Computed values

tetragonal BeZn3Te4 in #121 by r2SCAN and r2SCAN+rVV10 -> electronic permittivity 7.60, ionic permittivity 2.27, refractive index 2.76, birefringence 0.010, reflectance below the gap 0.219, electronic polarisability 34.9 Å³ per formula unit
monoclinic SbSeO3F in #11 by r2SCAN and r2SCAN+rVV10 (remark: has imaginary modes) -> electronic permittivity 3.65, refractive index 1.91, birefringence 0.341, reflectance below the gap 0.098, electronic polarisability 10.9 Å³ per formula unit, highest polar longitudinal frequency 860 cm-1
orthorhombic CsP4N7 in #62 by DFT-HSE06 -> electronic permittivity 3.98, refractive index 1.99, birefringence 0.028, reflectance below the gap 0.110, electronic polarisability 17.5 Å³ per formula unit
trigonal RuLaSbO6 in #149 by DFT-HSE06 -> electronic permittivity 4.33, refractive index 2.08, birefringence 0.213, reflectance below the gap 0.123, electronic polarisability 15.7 Å³ per formula unit
monoclinic Hf2Na5F13 in #12 by DFT-HSE06 -> electronic permittivity 1.96, refractive index 1.40, birefringence 0.008, reflectance below the gap 0.028, electronic polarisability 15.2 Å³ per formula unit
orthorhombic CrZn2MgN4 in #31 by DFT-HSE06 -> electronic permittivity 6.69, refractive index 2.59, birefringence 0.117, reflectance below the gap 0.196, electronic polarisability 14.4 Å³ per formula unit
AgSbSeS in R3m by DFT-HSE06 -> electronic permittivity 9.16, refractive index 3.03, birefringence 0.609, reflectance below the gap 0.253, electronic polarisability 18.5 Å³ per formula unit
monoclinic Mg2Te3O8 in #15 by DFT-r2SCAN -> electronic permittivity 3.69, ionic permittivity 11.2, refractive index 1.92, birefringence 0.258, reflectance below the gap 0.099, electronic polarisability 21.4 Å³ per formula unit
rhombohedral ZnCdTe2 in #160 by DFT-HSE06 -> electronic permittivity 7.24, refractive index 2.69, birefringence 0.018, reflectance below the gap 0.210, electronic polarisability 20.2 Å³ per formula unit
tetragonal CoSb2O4 in #84 by r2SCAN+U and PBEsol+U -> electronic permittivity 5.21, ionic permittivity 5.24, refractive index 2.28, birefringence 0.058, reflectance below the gap 0.153, electronic polarisability 15.2 Å³ per formula unit
monoclinic NbMg2N3 in #12 by DFT-HSE06 -> electronic permittivity 7.68, refractive index 2.77, birefringence 0.406, reflectance below the gap 0.221, electronic polarisability 10.3 Å³ per formula unit
orthorhombic GaTaO4 (gallium tantalate) in #65 by DFT-HSE06 -> electronic permittivity 4.39, refractive index 2.09, birefringence 0.260, reflectance below the gap 0.125, electronic polarisability 8.26 Å³ per formula unit
thortveitite-type indium germanate in #12 by DFT-HSE06 -> electronic permittivity 3.40, refractive index 1.84, birefringence 0.056, reflectance below the gap 0.088, electronic polarisability 15.1 Å³ per formula unit
rhombohedral InSc3S6 in #146 by DFT-r2SCAN -> electronic permittivity 7.56, ionic permittivity 13.2, refractive index 2.75, birefringence 0.011, reflectance below the gap 0.218, electronic polarisability 35.2 Å³ per formula unit
orthorhombic WBa3O5Cl2 in #63 by DFT-HSE06 -> electronic permittivity 3.22, refractive index 1.79, birefringence 0.069, reflectance below the gap 0.081, electronic polarisability 23.5 Å³ per formula unit
Bi14WO24 in P1 by DFT-r2SCAN -> electronic permittivity 5.13, ionic permittivity 20.2, refractive index 2.26, birefringence 0.022, reflectance below the gap 0.150, electronic polarisability 92.2 Å³ per formula unit
triclinic Gd2CuS2O14Te2 in #2 by DFT-HSE06 -> electronic permittivity 3.32, refractive index 1.82, birefringence 0.115, reflectance below the gap 0.085, electronic polarisability 29.8 Å³ per formula unit
rhombohedral BaCa6O17As4 in #166 by DFT-HSE06 -> electronic permittivity 2.98, refractive index 1.73, birefringence 0.004, reflectance below the gap 0.071, electronic polarisability 37.3 Å³ per formula unit
titanium dioxide-II in #60 by DFT-HSE06 -> electronic permittivity 5.92, refractive index 2.43, birefringence 0.205, reflectance below the gap 0.174, electronic polarisability 4.55 Å³ per formula unit [experimental value: TiO2 (phase not stated): refractive index 2.72 (powder, at 589 nm, pigment); TiO2 (rutile, P42/mnm): electronic permittivity 7.37 (weighted mean over directions), size of the birefringence 0.287 (at 589 nm)]
Sr6YSc(BO3)6 in R-3 by DFT-r2SCAN -> electronic permittivity 3.08, ionic permittivity 8.00, refractive index 1.76, birefringence 0.029, reflectance below the gap 0.075, electronic polarisability 39.3 Å³ per formula unit
GdAl22O34 in P-1 by DFT-HSE06 -> electronic permittivity 2.92, refractive index 1.71, birefringence 0.146, reflectance below the gap 0.069, electronic polarisability 56.8 Å³ per formula unit
CaV2O5 in Pmmn by PBEsol+U -> electronic permittivity 4.51, ionic permittivity 5.42, refractive index 2.12, birefringence 0.167, reflectance below the gap 0.130, electronic polarisability 12.8 Å³ per formula unit
tetragonal Bi2Sr2Ba2O in #139 by DFT-HSE06 -> electronic permittivity 8.26, refractive index 2.87, birefringence 0.211, reflectance below the gap 0.234, electronic polarisability 39.8 Å³ per formula unit
Bi2O2(SeO4) in Ccce by DFT-r2SCAN -> electronic permittivity 5.10, ionic permittivity 41.9, refractive index 2.26, birefringence 0.052, reflectance below the gap 0.149, electronic polarisability 17.3 Å³ per formula unit
SnH5C2PO3 in Cc by r2SCAN and r2SCAN+rVV10 -> electronic permittivity 2.96, ionic permittivity 2.79, refractive index 1.72, birefringence 0.056, reflectance below the gap 0.070, electronic polarisability 12.5 Å³ per formula unit
tetragonal HfCu4S4 in #121 by DFT-HSE06 -> electronic permittivity 6.53, refractive index 2.56, birefringence 0.030, reflectance below the gap 0.191, electronic polarisability 25.3 Å³ per formula unit
rhombohedral CdHgO2 in #166 by DFT-r2SCAN -> electronic permittivity 5.08, ionic permittivity 3.37, refractive index 2.25, birefringence 0.352, reflectance below the gap 0.148, electronic polarisability 9.03 Å³ per formula unit
trigonal CoNiMgF6 in #163 by DFT-HSE06 -> electronic permittivity 2.29, refractive index 1.51, birefringence 0.024, reflectance below the gap 0.042, electronic polarisability 7.10 Å³ per formula unit
rhombohedral MnK4Br6 in #167 by r2SCAN+U+rVV10 and HSE06 -> electronic permittivity 2.80, ionic permittivity 3.33, refractive index 1.67, birefringence 0.004, reflectance below the gap 0.063, electronic polarisability 31.2 Å³ per formula unit
triclinic BaCr2P4O14 in #2 by DFT-HSE06 -> electronic permittivity 2.81, refractive index 1.68, birefringence 0.033, reflectance below the gap 0.064, electronic polarisability 24.9 Å³ per formula unit
rhombohedral TiPdNi2O6 in #146 by DFT-HSE06 -> electronic permittivity 7.30, refractive index 2.70, birefringence 0.010, reflectance below the gap 0.211, electronic polarisability 16.4 Å³ per formula unit
Sb2O2(CO3) in Cm by DFT-HSE06 -> electronic permittivity 3.94, refractive index 1.98, birefringence 0.160, reflectance below the gap 0.109, electronic polarisability 13.3 Å³ per formula unit